* Ca4SO3Cl4 (space group C2): r2SCAN+D3(BJ) (remark: doubtful: the cell and its end members may not have kept one structure) ΔE_mix vs. C2/m CaOCl and C2/m CaSCl 10.77 meV atom⁻¹